## Ba2HgAsBi (space group Cmc21)
HISS results
calculated smallest direct gap: 0.282 eV

## UNi2As2 (space group Cmme)
r2SCAN results
DOS near E_F (about ±0.4 eV): 0.804 states/eV per atom
DOS spin polarization near E_F: 44.64 %
largest atomic spin magnetic moment: 2.232 μ_B